Calculated properties

formula	symmetry	system	method	remark	result
ZnSe	-	complex of a selenium-site vacancy and lithium substituting for zinc (V_{Se}–Li_{Zn}), most stable configuration of each charge state	DD-r²SCAN	not checked against measurements	lowest principal value of the elastic dipole (positive if it expands the crystal) (charge -1, Fermi level at the valence band top) -11.8 eV; middle principal value of the elastic dipole (positive if it expands the crystal) (charge -1, Fermi level at the valence band top) -6.6 eV; highest principal value of the elastic dipole (positive if it expands the crystal) (charge -1, Fermi level at the valence band top) -5.0 eV
C	#227	complex of silicon at a substitutional site and aluminum at a substitutional site (Si_{C}–Al_{C}), most stable configuration of each charge state	HSE	-	lowest principal value of the elastic dipole (positive if it expands the crystal) (charge +1, Fermi level at the valence band top) 14.3 eV; middle principal value of the elastic dipole (positive if it expands the crystal) (charge +1, Fermi level at the valence band top) 59.3 eV; highest principal value of the elastic dipole (positive if it expands the crystal) (charge +1, Fermi level at the valence band top) 59.3 eV
monoclinic HfO2	P21/c	Ca on Hf's site next to a vacancy of O, in its lowest form at each charge	DD-r²SCAN	the supercell may bias an open shell's anisotropy; not checked against measurements	lowest principal value of the elastic dipole (positive if it expands the crystal) (charge -1, Fermi level at the valence band top) 4.5 eV; middle principal value of the elastic dipole (positive if it expands the crystal) (charge -1, Fermi level at the valence band top) 6.6 eV; highest principal value of the elastic dipole (positive if it expands the crystal) (charge -1, Fermi level at the valence band top) 11.8 eV
alpha-Al2O3	-	complex of an oxygen-site vacancy and lanthanum substituting for aluminum (V_{O}–La_{Al}), most stable configuration of each charge state	r²SCAN	not checked against measurements	lowest principal value of the elastic dipole (positive if it expands the crystal) (charge 0) 14.4 eV; middle principal value of the elastic dipole (positive if it expands the crystal) (charge 0) 27.7 eV; highest principal value of the elastic dipole (positive if it expands the crystal) (charge 0) 28.2 eV
4H-SiC	P63mc	Be on Si's site next to Cl on C's site, in its lowest form at each charge	r²SCAN	not checked against measurements	lowest principal value of the elastic dipole (positive if it expands the crystal) (charge -1, Fermi level at the valence band top) 10.2 eV; middle principal value of the elastic dipole (positive if it expands the crystal) (charge -1, Fermi level at the valence band top) 13.5 eV; highest principal value of the elastic dipole (positive if it expands the crystal) (charge -1, Fermi level at the valence band top) 15.9 eV
monoclinic ZrO2	-	complex of niobium substituting for zirconium and chlorine substituting for oxygen (Nb_{Zr}–Cl_{O}), most stable configuration of each charge state	r²SCAN	the supercell may bias an open shell's anisotropy; not checked against measurements	lowest principal value of the elastic dipole (positive if it expands the crystal) (charge -1, Fermi level at the valence band top) 0.3 eV; middle principal value of the elastic dipole (positive if it expands the crystal) (charge -1, Fermi level at the valence band top) 7.5 eV; highest principal value of the elastic dipole (positive if it expands the crystal) (charge -1, Fermi level at the valence band top) 16.6 eV
sphalerite (ZnS)	-	complex of interstitial hydrogen and sodium substituting for zinc (H_{i}–Na_{Zn}), most stable configuration of each charge state	HSE	not checked against measurements	lowest principal value of the elastic dipole (positive if it expands the crystal) (charge 0) 4.2 eV; middle principal value of the elastic dipole (positive if it expands the crystal) (charge 0) 9.6 eV; highest principal value of the elastic dipole (positive if it expands the crystal) (charge 0) 9.6 eV
rutile SnO2	P42/mnm	Bi on Sn's site, in its lowest form at each charge	HSE	the supercell may bias an open shell's anisotropy; not checked against measurements	lowest principal value of the elastic dipole (positive if it expands the crystal) (charge 0) 9.8 eV; middle principal value of the elastic dipole (positive if it expands the crystal) (charge 0) 11.8 eV; highest principal value of the elastic dipole (positive if it expands the crystal) (charge 0) 15.2 eV
GaN	-	complex of interstitial hydrogen and cadmium substituting for gallium (H_{i}–Cd_{Ga}), most stable configuration of each charge state	r²SCAN	not checked against measurements	lowest principal value of the elastic dipole (positive if it expands the crystal) (charge 0) 10.9 eV; middle principal value of the elastic dipole (positive if it expands the crystal) (charge 0) 15.1 eV; highest principal value of the elastic dipole (positive if it expands the crystal) (charge 0) 15.1 eV
ordered Hf0.5Zr0.5O2	#7	complex of carbon substituting for oxygen and carbon substituting for oxygen (C_{O}–C_{O}), ordered phase of the alloy, minimum-energy defect configuration at each q	DD-r²SCAN	not checked against measurements	lowest principal value of the elastic dipole (positive if it expands the crystal) (charge 0) -4.4 eV; middle principal value of the elastic dipole (positive if it expands the crystal) (charge 0) 12.7 eV; highest principal value of the elastic dipole (positive if it expands the crystal) (charge 0) 24.1 eV
cubic In2O3	-	complex of zinc substituting for indium and zinc substituting for indium (Zn_{In}–Zn_{In}), most stable configuration of each charge state	r²SCAN	the pair may not be bound; not checked against measurements	lowest principal value of the elastic dipole (positive if it expands the crystal) (charge -2, Fermi level at the valence band top) -7.6 eV; middle principal value of the elastic dipole (positive if it expands the crystal) (charge -2, Fermi level at the valence band top) -6.8 eV; highest principal value of the elastic dipole (positive if it expands the crystal) (charge -2, Fermi level at the valence band top) -6.0 eV
AlN	-	complex of an aluminum-site vacancy and sulfur substituting for nitrogen (V_{Al}–S_{N}), most stable configuration of each charge state	HSE	not checked against measurements	lowest principal value of the elastic dipole (positive if it expands the crystal) (charge -2, Fermi level at the valence band top) 1.1 eV; middle principal value of the elastic dipole (positive if it expands the crystal) (charge -2, Fermi level at the valence band top) 23.6 eV; highest principal value of the elastic dipole (positive if it expands the crystal) (charge -2, Fermi level at the valence band top) 25.5 eV